Mn2VF6 [Pbcn] | DFT-r2SCAN | volume per atom 12.6 Å3/atom
orthorhombic CaSnGeF₆ [Pmn2₁] | DFT-PBE | volume per atom 21.6 Å3/atom
Sr2ZrO4 [Cmce] | DFT-r2SCAN | volume per atom 15.4 Å3/atom
monoclinic MgVO₂ [C2/m] | PBE+D3 | volume per atom 9.4 Å3/atom